First-principles data

Calculations on the monoclinic V7W2Mo2 (001) surface (C2/m, #12) (5.7 Å slab) with PET-OMat-S (machine-learned potential) yield a surface formation energy of 2.91 J/m².
With MS0, we obtain for a neutral Al vacancy (8-fold site) in RhAl3 (P42/mnm) (32-atom cell) a density of electronic states g(E) within roughly 0.4 eV on either side of the Fermi level of 0.280 states/eV per atom.
Calculations on the monoclinic Fe2Pd8Al (001) surface (C2/m, #12) (17.4 Å slab) with GGA-PBEsol yield a net magnetization of 0.73 μB per atom.
Calculations on a neutral Fe-on-La antisite in LiLa2FeO6 (R-3) (40-atom cell) with r²SCAN (remark: not the ground state) yield a net spin magnetization integrated over the cell of 17 μB and a maximum site-projected spin moment of 4.032 μB.